Simulation summary

monoclinic ZrO₂ (P2₁/c, No. 14), Cl atom occupying an O lattice site paired with a C atom occupying an O lattice site, charge -2, spin 1/2, on the O site with 4 Zr at a mean 2.21 Å and the O site with 3 Zr at a mean 2.09 Å, about C1 symmetry, nucleus: Zr with 7 O at 2.06 to 2.28 Å, 3.11 Å from the atom with the most spin by DD-PBE0 on HSE06 geometries (remark: not checked against measurements; the sign means little, as η is near 1) -> ⁹¹Zr nuclear quadrupole coupling constant (NQCC) 7.31 MHz